## LaAu2Sn3 (space group C2/m)
r2SCAN meta-GGA results
absorption cross section per particle volume (C_abs/V) for a small sphere immersed in water, 400 to 700 nm: 14 μm²/μm³
absorption cross section per particle volume (C_abs/V) for a small sphere immersed in water, 700 to 1350 nm: 3.8 μm²/μm³

## Mo3Te2S4 (space group P3m1)
r²SCAN+rVV10 results
absorption cross section per particle volume (C_abs/V) for a small sphere immersed in water, 400 to 700 nm: 6.3 μm²/μm³
absorption cross section per particle volume (C_abs/V) for a small sphere immersed in water, 700 to 1350 nm: 1.3 μm²/μm³

## Sr2Ag3Sn6 (space group P-62m)
r2SCAN meta-GGA results
absorption cross section per particle volume (C_abs/V) for a small sphere immersed in water, 400 to 700 nm: 12 μm²/μm³
absorption cross section per particle volume (C_abs/V) for a small sphere immersed in water, 700 to 1350 nm: 4.5 μm²/μm³

## HfNbSn4 (space group I4/mcm)
r2SCAN meta-GGA results
absorption cross section per particle volume (C_abs/V) for a small sphere immersed in water, 400 to 700 nm: 12 μm²/μm³
absorption cross section per particle volume (C_abs/V) for a small sphere immersed in water, 700 to 1350 nm: 4.4 μm²/μm³

## Mg2NiAg (space group P4/mmm)
r2SCAN meta-GGA results
absorption cross section per particle volume (C_abs/V) for a small sphere immersed in water, 400 to 700 nm: 17 μm²/μm³
absorption cross section per particle volume (C_abs/V) for a small sphere immersed in water, 700 to 1350 nm: 4.3 μm²/μm³

## Mg2PtSn2 (space group C2/m)
r2SCAN meta-GGA results
absorption cross section per particle volume (C_abs/V) for a small sphere immersed in water, 400 to 700 nm: 14 μm²/μm³
absorption cross section per particle volume (C_abs/V) for a small sphere immersed in water, 700 to 1350 nm: 6.7 μm²/μm³

## Ca2Rh5GeSi2 (space group P4/mbm)
r2SCAN meta-GGA results
absorption cross section per particle volume (C_abs/V) for a small sphere immersed in water, 400 to 700 nm: 18 μm²/μm³
absorption cross section per particle volume (C_abs/V) for a small sphere immersed in water, 700 to 1350 nm: 4.7 μm²/μm³

## Ti4PS5 (space group C2/m)
r2SCAN meta-GGA results
absorption cross section per particle volume (C_abs/V) for a small sphere immersed in water, 400 to 700 nm: 18 μm²/μm³
absorption cross section per particle volume (C_abs/V) for a small sphere immersed in water, 700 to 1350 nm: 9.6 μm²/μm³

## Ta2Pd9Ag (space group P4/mmm)
r2SCAN meta-GGA results
absorption cross section per particle volume (C_abs/V) for a small sphere immersed in water, 400 to 700 nm: 8.8 μm²/μm³
absorption cross section per particle volume (C_abs/V) for a small sphere immersed in water, 700 to 1350 nm: 2.3 μm²/μm³

## Sr3Cu3Zn8 (space group Immm)
r2SCAN meta-GGA results
absorption cross section per particle volume (C_abs/V) for a small sphere immersed in water, 400 to 700 nm: 24 μm²/μm³
absorption cross section per particle volume (C_abs/V) for a small sphere immersed in water, 700 to 1350 nm: 5.2 μm²/μm³

## LaCuGaAl2 (space group Imm2)
r2SCAN meta-GGA results
absorption cross section per particle volume (C_abs/V) for a small sphere immersed in water, 400 to 700 nm: 13 μm²/μm³
absorption cross section per particle volume (C_abs/V) for a small sphere immersed in water, 700 to 1350 nm: 4.6 μm²/μm³

## Cu2Ag3Zn7 (space group P2/m)
r2SCAN meta-GGA results
absorption cross section per particle volume (C_abs/V) for a small sphere immersed in water, 400 to 700 nm: 12 μm²/μm³
absorption cross section per particle volume (C_abs/V) for a small sphere immersed in water, 700 to 1350 nm: 2.8 μm²/μm³

## Sr2LaPd2 (space group P4/mbm)
r2SCAN meta-GGA results
absorption cross section per particle volume (C_abs/V) for a small sphere immersed in water, 400 to 700 nm: 22 μm²/μm³
absorption cross section per particle volume (C_abs/V) for a small sphere immersed in water, 700 to 1350 nm: 6.6 μm²/μm³

## ScHfCu2 (space group Fm-3m)
r2SCAN meta-GGA results
absorption cross section per particle volume (C_abs/V) for a small sphere immersed in water, 400 to 700 nm: 21 μm²/μm³
absorption cross section per particle volume (C_abs/V) for a small sphere immersed in water, 700 to 1350 nm: 8.2 μm²/μm³

## Ba2Au3ZnIn4 (space group P-4m2)
r2SCAN meta-GGA results
absorption cross section per particle volume (C_abs/V) for a small sphere immersed in water, 400 to 700 nm: 24 μm²/μm³
absorption cross section per particle volume (C_abs/V) for a small sphere immersed in water, 700 to 1350 nm: 5.4 μm²/μm³

## B2 ZrRh
r2SCAN meta-GGA results
absorption cross section per particle volume (C_abs/V) for a small sphere immersed in water, 400 to 700 nm: 18 μm²/μm³
absorption cross section per particle volume (C_abs/V) for a small sphere immersed in water, 700 to 1350 nm: 6.2 μm²/μm³